DFT results

Rh2NiAl3 in P4/mmm by r²SCAN → density of states within about 0.2 eV of the Fermi level 0.393 states/eV per atom